Calculated properties

Task: estimate the revPBE result for the point defect Pd_Co in CsCl-type CoFe (25% Pd substitution).
Answer: total spin moment m_s of the cell 17.52 μB and largest single-site spin moment (m_max) 3.021 μB

Q: What does HSEsol give for the point defect N_Ge in diamond-cubic germanium (#227) (6.25% N substitution) (remark: doubtful)?
A: The total spin moment m_s of the cell is 0.246 μB and the largest single-site spin moment (m_max) is 0.019 μB.

Q: What does DFT-LDA give for a neutral V vacancy in MgV2O6 (C2/m) (27-atom cell)?
A: The total spin moment m_s of the cell is 1 μB and the largest single-site spin moment (m_max) is 0.976 μB.

Task: estimate the r2SCAN+rVV10 result for the neutral point defect Zn_Si in ZnSiO3 (zinc metasilicate) (#12) (30 atoms/cell).
Answer: total spin moment m_s of the cell 1.903 μB and largest single-site spin moment (m_max) 0.348 μB

Q: What does PBE+U give for the neutral point defect Ni_i in NiAs2O6 (#162) (27 atoms/cell) (remark: doubtful: the moment doesn't fit the electron count, so bands are partly filled on this k-mesh)?
A: The total spin moment m_s of the cell is 6.656 μB and the largest single-site spin moment (m_max) is 1.701 μB.

Task: estimate the DFT-LDA result for the neutral point defect V_Sc in ScInAlN3 (#156) (24 atoms/cell) (remark: doubtful).
Answer: total spin moment m_s of the cell 0.278 μB and largest single-site spin moment (m_max) 0.027 μB

Q: What does r2SCAN meta-GGA give for the neutral point defect V_P (site 2 of 6) in β-ruthenium tetraphosphide (30 atoms/cell) (remark: doubtful)?
A: The total spin moment m_s of the cell is 1 μB.

Q: What does DFT (PBEsol) give for the neutral point defect V_In in beta-NaFeO2-type lithium indium diselenide (32 atoms/cell)?
A: The total spin moment m_s of the cell is 0.999 μB and the largest single-site spin moment (m_max) is 0.250 μB.